Computed values

PBEsol ΔSCF on r2SCAN+rVV10 geometries run on clean Ta(110) surface, C atom (bonded to O and Mo, and to 3 Ta of the surface; one of 4 alike) of intact adsorbed Mo(CO)6, coverage 0.81 per nm² (remark: not checked against measurements) finished: C 1s core-level shift (work function of the adsorbate-free surface added) with respect to C bound to O and Mo in gaseous molybdenum hexacarbonyl = -4.01 eV
HSE06 ΔSCF on r2SCAN geometries run on 4H-SiC, interstitial iridium atom, 4H polytype, charge +1, atom: C with 2 Si at 1.77 to 1.85 Å and 1 Ir at 1.83 Å, 1.8 Å from the defect (remark: such values missed their lab check) finished: carbon 1s core-electron binding energy minus its value at the same site in the defect-free lattice = 0.75 eV, C 1s binding energy minus its site-averaged value in the defect-free lattice = 0.73 eV
HSE06 ΔSCF on r2SCAN+rVV10 geometries run on surface-hydroxylated (0001) α-Al2O3 (areal density of bridging OH = 15.3 nm⁻²), C atom (in a molecule with no bond to the surface; bonded to 3 H and C; one of 3 alike) of intact adsorbed tBuCOOH, coverage 0.73 per nm² (remark: not checked against measurements) finished: core-level C 1s binding-energy shift (relative to C bonded to 3 H and C in gaseous tBuCOOH, a mean over 3 such atoms) = -0.84 eV
r2SCAN ΔSCF on r2SCAN+rVV10 geometries run on clean anatase TiO2(101), C atom (bonded to H and 2 C, and to Ti of the surface) of intact adsorbed pyrrole, coverage 0.86 per nm² (remark: not checked against measurements) finished: core-level C 1s binding-energy shift (relative to C bonded to H and 2 C in gaseous pyrrole) = -0.35 eV, initial-state part of the C 1s shift (relative to C bonded to H and 2 C in gaseous pyrrole) = 1.06 eV, final-state (screening) part of the C 1s shift (relative to C bonded to H and 2 C in gaseous pyrrole) = -1.41 eV
PBEsol ΔSCF on r2SCAN+rVV10 geometries run on am-SiO2 with a surface F concentration of 4.1 at./nm², C atom (bonded to H, 2 C and Hf; one of 5 alike) of intact adsorbed HfCp(NMe2)3, coverage 0.69 per nm² (remark: not checked against measurements; one small patch, and a learned potential made the glass; the surface is metastable, as it has a lower form) finished: C 1s core-level shift with respect to C bound to H, 2 C and Hf in gas-phase CpHf(NMe2)3 = 0.48 eV
r2SCAN ΔSCF on r2SCAN+rVV10 geometries run on clean Si0.5Ge0.5(100)-p(2×2) with buckled dimers, C atom (in C8H13Pt; bonded to H and 2 C; C-C 1.37 to 1.45 Å) of reacted Pt(MeCp)Me3 (split into C8H13Pt (on Ge and Si) and CH3 (on Si)), coverage 0.82 per nm² (remark: not checked against measurements; one random arrangement of the alloy; other products may be lower; less sure, as electrons probably drifted into a level that the hole pulls down) finished: core-level C 1s binding-energy shift (relative to C bonded to H, 2 C and Pt in gaseous Pt(MeCp)Me3, a mean over 2 such atoms) = -1.00 eV, final-state (screening) part of the C 1s shift (relative to C bonded to H, 2 C and Pt in gaseous Pt(MeCp)Me3, a mean over 2 such atoms) = -1.99 eV
HSE06 ΔSCF on r2SCAN+rVV10 geometries run on hydroxylated (-111) face of monoclinic-phase HfO2 bearing 2.3 terminal and 2.3 bridging OH groups per square nanometer, C atom (in C10H14IrO4; bonded to 3 H and C; one of 4 alike) of the adsorbed product of the step O-H* + Ir(acac)3 → O-Ir(acac)2* + Hacac, coverage 0.76 per nm² (remark: not checked against measurements; the product may have lower forms) finished: core-level C 1s binding-energy shift (relative to C bonded to 3 H and C in gaseous Ir(acac)3) = -0.16 eV
r2SCAN ΔSCF on r2SCAN+rVV10 geometries run on bare Ge(100), with buckled dimers (p(2×2)), C atom (in C4H10N; bonded to 3 H and C; one of 2 alike) of the adsorbed product of the step SiH2(NEt2)2 → SiH2(NEt2)* + NEt2*, coverage 0.78 per nm² (remark: not checked against measurements; the product may have lower forms) finished: core-level C 1s binding-energy shift relative to C bonded to 3 H and C in gaseous SiH2(NEt2)2 = -0.56 eV, initial-state part of the C 1s shift (relative to C bonded to 3 H and C in gaseous SiH2(NEt2)2) = 0.73 eV, final-state (screening) part of the C 1s shift (relative to C bonded to 3 H and C in gaseous SiH2(NEt2)2) = -1.29 eV
RPBE ΔSCF on r2SCAN+rVV10 geometries run on Mo(110)-(2×1)-O (θ = 1/2, 3-fold hollow sites), C atom (in C13H17HfO; bonded to H, 2 C and Hf; one of 8 alike) of reacted Hf(MeCp)2Me(OMe) (split into C13H17HfO (on Mo and O) and CH3 (on Mo)), coverage 0.55 per nm² (remark: not checked against measurements; other products may be lower) finished: core-level C 1s binding-energy shift (relative to C bonded to H, 2 C and Hf in gaseous Hf(MeCp)2Me(OMe), a mean over 8 such atoms, after adding the adsorbate-free surface's work function) = -0.26 eV
HSE06 ΔSCF on r2SCAN+rVV10 geometries run on bare InP(110), C atom (in C6H18N3Sn; bonded to 3 H and N; C-N 1.48 Å; one of 2 alike) of reacted Sn(NMe2)4 (split into C6H18N3Sn (on In) and C2H6N (on P)), coverage 0.68 per nm² (remark: not checked against measurements; other products may be lower) finished: C 1s core-level shift relative to C bonded to 3 H and N in gas-phase Sn(NMe2)4 = -0.70 eV
r2SCAN ΔSCF on r2SCAN+rVV10 geometries run on O-precovered Ru(0001) (0.25 ML, hcp sites, 2×2), C atom (bonded to 2 H and 2 C; one of 2 alike) of intact adsorbed BuOH, coverage 0.99 per nm² (remark: not checked against measurements; the hole is probably overscreened in this small cell) finished: core-level C 1s binding-energy shift (relative to C bonded to 2 H and 2 C in gaseous BuOH, a mean over 2 such atoms, after adding the adsorbate-free surface's work function) = -0.62 eV, final-state (screening) part of the C 1s shift (relative to C bonded to 2 H and 2 C in gaseous BuOH, a mean over 2 such atoms, after adding the adsorbate-free surface's work function) = -1.49 eV
PBEsol ΔSCF on r2SCAN+rVV10 geometries run on monoclinic ZrO2(-111) hydroxylated to 4.5 bridged OH groups/nm², C atom (in C2H6Ga; bonded to 3 H and Ga; one of 2 alike) of the adsorbed product of the step O-H* + GaMe3 → O-GaMe2* + CH4, coverage 0.75 per nm² (remark: not checked against measurements; the product may have lower forms) finished: C 1s CLS (ref.: C bonded to 3 H and Ga in GaMe3 gas) = -1.22 eV
PBEsol ΔSCF on r2SCAN+rVV10 geometries run on bare (10-10) β-Si3N4, C atom (in C6H6N; bonded to H and 2 C; one of 4 alike) of reacted aniline (split into C6H6N (on Si) and H (on N)), coverage 0.76 per nm² (remark: not checked against measurements; other products may be lower; less sure, as electrons probably drifted into a level that the hole pulls down) finished: core-level C 1s binding-energy shift (relative to C bonded to H and 2 C in gaseous aniline, a weighted mean over 5 such atoms) = 0.97 eV
PBEsol ΔSCF on r2SCAN+rVV10 geometries run on wurtzite ZnO(10-10) bearing 11.9 F per nm² after fluorination, C atom (in C5H7O2; bonded to O and 2 C; one of 2 alike) of reacted acetylacetone (enol) (split into C5H7O2 (on Zn) and H (on O)), coverage 0.75 per nm² (remark: not checked against measurements; the surface is metastable, as it has a lower form; other products may be lower) finished: C 1s XPS chemical shift vs. C bonded to O and 2 C in gaseous acetylacetone, C–O 1.25 Å, C–C 1.43–1.50 Å = 0.05 eV
PBEsol ΔSCF on r2SCAN geometries run on h-BN, beryllium substitutional on boron neighboring a carbon substitutional on boron, at the measured lattice, charge 0, atom: C with 3 N at 1.33 to 1.39 Å, part of the defect (remark: such values missed their lab check) finished: C 1s binding energy minus that of carbon substituting for nitrogen in charge state -1 = 8.46 eV
PBEsol ΔSCF on r2SCAN+rVV10 geometries run on clean c-TaN(100) with a distorted structure, C atom (bonded to O and Co, and to Ta of the surface; one of 4 alike) of intact adsorbed dicobalt hexacarbonyl tert-butylacetylene, coverage 0.65 per nm² (remark: not checked against measurements; the thin slab distorts; the surface is metastable, as it has a lower form; a lower magnetic state wasn't used; partly dissociated, with a bond stretched by over 18%; the slab is probably too thin, so it may be 0.4 eV off) finished: core-level C 1s binding-energy shift (relative to C bonded to O and Co in gaseous CCTBA, a mean over 6 such atoms, after adding the adsorbate-free surface's work function) = -4.65 eV
HSE06 ΔSCF on r2SCAN+rVV10 geometries run on clean AlN(10-10) slab, C atom (in C2H5; bonded to 2 H and C, and to Al of the surface) of the adsorbed product of the step ZnEt2 → ZnEt* + Et*, coverage 1.08 per nm² (remark: not checked against measurements; the product may have lower forms) finished: C 1s chemical shift with respect to C bonded to 3 H and C in diethylzinc vapor = -2.03 eV
PBEsol ΔSCF on r2SCAN+rVV10 geometries run on clean Cu(100) surface, C atom (in C6H18N3Ti; bonded to 3 H and N; one of 6 alike) of the adsorbed product of the step Ti(NMe2)4 → Ti(NMe2)3* + NMe2*, coverage 0.99 per nm² (remark: not checked against measurements; the product may have lower forms; the hole is probably overscreened in this small cell; a charge-transfer final state, so the main line may lie higher) finished: core-level C 1s binding-energy shift (relative to C bonded to 3 H and N in gaseous Ti(NMe2)4, a mean over 8 such atoms, after adding the adsorbate-free surface's work function) = 0.02 eV
HSE06 ΔSCF on r2SCAN+rVV10 geometries run on clean MgO(100) slab, C atom (bonded to H, O and 2 C) of intact adsorbed AlMe2(OiPr), coverage 0.71 per nm² (remark: not checked against measurements) finished: chemical shift of the C 1s binding energy against C with H, O and 2 C neighbours in a free dimethylaluminium isopropoxide (DMAI) molecule = -0.96 eV
RPBE ΔSCF on r2SCAN+rVV10 geometries run on clean NiSi(010) surface (indexed in Pnma with b as the shortest axis), C atom (bonded to H, 2 C and Zr; one of 5 alike) of intact adsorbed ZrCp(NMe2)3, coverage 0.44 per nm² (remark: not checked against measurements; the thin slab distorts; the surface is metastable, as it has a lower form; partly dissociated, with a bond stretched by over 18%; a charge-transfer final state, so the main line may lie higher) finished: core-level C 1s binding-energy shift (relative to C bonded to H, 2 C and Zr in gaseous ZrCp(NMe2)3, after adding the adsorbate-free surface's work function) = -0.37 eV
r2SCAN ΔSCF on r2SCAN+rVV10 geometries run on clean W(110) surface, C atom (in CO; bonded to O, and to 3 W of the surface) of reacted COS (split into CO (on W) and S (on W)), coverage 0.88 per nm² (remark: not checked against measurements; other products may be lower) finished: C 1s BE shift (adsorbate-free surface WF added, ref. C bound to O and S in COS gas) = -5.90 eV, initial-state part of the C 1s shift (relative to C bonded to O and S in gaseous COS, after adding the adsorbate-free surface's work function) = -1.20 eV, final-state (screening) part of the C 1s shift (relative to C bonded to O and S in gaseous COS, after adding the adsorbate-free surface's work function) = -4.70 eV
PBEsol ΔSCF on r2SCAN+rVV10 geometries run on clean Ir(111) surface, C atom (bonded to 3 H and N; one of 4 alike) of intact adsorbed Hf(NEtMe)4, coverage 0.63 per nm² (remark: not checked against measurements) finished: core-level C 1s binding-energy shift (relative to C bonded to 3 H and N in gaseous Hf(NEtMe)4, a mean over 4 such atoms, after adding the adsorbate-free surface's work function) = -0.61 eV
PBEsol ΔSCF on r2SCAN+rVV10 geometries run on clean Pd(111) surface, C atom (bonded to 3 H and C) of intact adsorbed EtSH, coverage 0.95 per nm² (remark: not checked against measurements) finished: core-level C 1s binding-energy shift (relative to C bonded to 3 H and C in gaseous EtSH, after adding the adsorbate-free surface's work function) = -0.92 eV
RPBE ΔSCF on r2SCAN+rVV10 geometries run on bare Rh(111), C atom (in C8H24N4Ta; bonded to 3 H and N; one of 8 alike) of reacted Ta(NMe2)5 (split into C8H24N4Ta (on Rh) and C2H6N (on Rh)), coverage 1.01 per nm² (remark: not checked against measurements; other products may be lower; the hole is probably overscreened in this small cell; a charge-transfer final state, so the main line may lie higher) finished: C 1s BE shift (adsorbate-free surface WF added, ref. C bonded to 3 H and N in PDMAT gas) = 0.43 eV